RuAg₂BaCl₈ (P1̄) by r²SCAN+rVV10 => electron density-of-states effective mass 4.2 m₀, conduction band effective density of states Nc at 300 K 2.1e+20 cm⁻³, splitting between the lowest CB and the next like-spin CB 0.12 eV, effective mass of holes 7.0 m₀, density-of-states mass md* for holes 8.8 m₀, valence band effective density of states Nv at 300 K 6.5e+20 cm⁻³
CrPbLiO₄ (Imma) by r²SCAN+U => computed minimum vertical gap between the valence and conduction bands 1.43 eV, bandgap calculated with spin–orbit coupling (SOC) 1.31 eV